Simulation summary

Task: estimate the HSE06-D3(BJ)//r²SCAN+rVV10 result for a neutral Pb atom on Si's site in clean 2×1 reconstruction of Si(001), using a four-dimer slab cell (lateral cell area of 1.18 nm²) (remark: r2SCAN+rVV10 missed its lab check).
Answer: ΔE(9→top), negative when favorable -1.64 eV, segregation energy from the ninth to the second atomic layer, negative if favourable -0.34 eV, ΔE_seg (L9 → L3, trough site between dimer rows), <0 favourable -0.37 eV, E_seg(9→3), site below a dimer row, negative = favourable -0.04 eV, ΔE_seg (L9 → L4, trough site between dimer rows), <0 favourable -0.28 eV and segregation energy from layer 9 to layer 4 (beneath a dimer row), negative if favorable 0.17 eV

Q: What does rev-vdW-DF2//r²SCAN+rVV10 give for a neutral N atom on Si's site in H-terminated 2×1 surface of 3C-SiC(001) (lateral cell area of 1.52 nm²) (remark: r2SCAN+rVV10 missed its lab check; includes a rearrangement of the surface; the dopant has lost some of that site's bonds)?
A: The ΔE(9→top), negative when favorable is -2.99 eV, the ΔE_seg (L9 → L3, trough site between dimer rows), <0 favourable is 0.15 eV and the E_seg(9→3), site below a dimer row, negative = favourable is -0.74 eV.

Q: What does rev-vdW-DF2//r²SCAN+rVV10 give for a neutral S atom on Si's site in clean 2×1 reconstruction of Si(001), using a four-dimer slab cell (lateral cell area of 1.18 nm²) (remark: r2SCAN+rVV10 missed its lab check)?
A: The ΔE(9→top), negative when favorable is -2.86 eV, the segregation energy from the ninth to the second atomic layer, negative if favourable is -1.02 eV, the ΔE_seg (L9 → L3, trough site between dimer rows), <0 favourable is -0.24 eV and the E_seg(9→3), site below a dimer row, negative = favourable is -0.97 eV.

Task: estimate the HSE06-D3(BJ)//r²SCAN+rVV10 result for a neutral Te atom on Ge's site in Ge(001)-(2×1):H (lateral cell area of 1.28 nm²) (remark: r2SCAN+rVV10 missed its lab check; includes a rearrangement of the surface; its electronic state is in doubt; other bonds change too).
Answer: ΔE(9→top), negative when favorable -0.88 eV